[PBEsol on HSE06 geometries] OZn, Li-Ag pair (Li_{Zn}–Ag_{Zn}), charge 0, spin 1, about Cs symmetry, nucleus: Zn with 4 O at 1.95 to 2.01 Å, 3.26 Å from the atom with the most spin (remark: the isotropic part lacks core polarization): isotropic ⁶⁷Zn hyperfine coupling a = -3.84 MHz, axial ⁶⁷Zn hyperfine coupling b (A∥ = a + 2b) = 0.75 MHz